reaction Hf(cyclo[C(CH2)CHCHCHCH])(CH3O)(MeCp)(CH3)* → Hf(CH3O)(MeCp)(CH3)* + cyclo[C(CH2)CHCHCHCH]* on Si-terminated HfSi(210) (axes b < c < a) by rev-vdW-DF2 → Hf-C distance in the transition state (breaking bond) 2.55 Å, magnitude of the transition state's imaginary frequency (rigid slab) 154 cm-1, net Bader charge on the adsorbate in the transition state -1.13 e, zero-point correction to the forward barrier -0.01 eV